{"formula": "In₃₃Ge₅.₈O₆₁.₂ glass", "xc": "r²SCAN with HSE06's shift", "remark": "a learned potential made the glass", "refractive index at 633 nm": 2.086}
{"formula": "Mg₁₁.₉In₁₁Sn₉.₇Zn₉.₇O₅₇.₆ glass", "xc": "r²SCAN with HSE06's shift", "remark": "a learned potential made the glass", "refractive index at 633 nm": 2.012}
{"formula": "amorphous Si95H5 at 2.335 g/cm³", "xc": "r²SCAN with HSE06's shift", "remark": "a learned potential made the glass; this method failed a lab check: refractive index", "refractive index at 633 nm": 4.202}
{"formula": "In₂₂.₃Hf₉.₄Zn₄.₇Ga₂.₇O₆₀.₉ glass", "xc": "r²SCAN with HSE06's shift", "remark": "a learned potential made the glass", "refractive index at 633 nm": 2.092}
{"formula": "Zn₂₂.₅In₁₄.₃Si₆.₅O₅₆.₈ glass", "xc": "r²SCAN with HSE06's shift", "remark": "a learned potential made the glass", "refractive index at 633 nm": 1.972}
{"formula": "SiOH glass (atomic ratio Si:O:H = 71:10:19, 2.207 g/cc)", "xc": "r²SCAN with HSE06's shift", "remark": "a learned potential made the glass; this method failed a lab check: refractive index", "refractive index at 633 nm": 3.550}
{"formula": "In₃₅.₃Sn₃.₉O₆₀.₈ glass", "xc": "r²SCAN with HSE06's shift", "remark": "a learned potential made the glass", "refractive index at 633 nm": 2.154}
{"formula": "Sn₂₀.₇Ga₇.₃In₆.₂Zn₂.₂O₆₃.₇ glass", "xc": "r²SCAN with HSE06's shift", "remark": "a learned potential made the glass", "refractive index at 633 nm": 2.058}
{"formula": "SiCN:H glass (43 at.% Si, 9 at.% C, 27 at.% N and 21 at.% H, 2.401 g/cc)", "xc": "r²SCAN with HSE06's shift", "remark": "a learned potential made the glass; this method failed a lab check: refractive index", "refractive index at 633 nm": 2.512}